DFT results

At the r²SCAN level, LiSr3Be3(BO3)3F4 [#160] (remark: signs depend on the cell's orientation) shows a piezoelectric coefficient d15 of 1.0 pC/N, a piezoelectric coefficient d22 of 7.6 pC/N, a piezoelectric coefficient d31 of 0.5 pC/N and a piezoelectric coefficient d33 of -3.2 pC/N. According to r²SCAN, Ca2BiSbO6 [#146] (remark: signs depend on the cell's orientation) has a piezoelectric coefficient d11 of 2.0 pC/N, a piezoelectric coefficient d14 of 4.2 pC/N, a piezoelectric coefficient d15 of 14.3 pC/N, a piezoelectric coefficient d22 of 1.3 pC/N, a piezoelectric coefficient d31 of -5.8 pC/N and a piezoelectric coefficient d33 of 25.2 pC/N.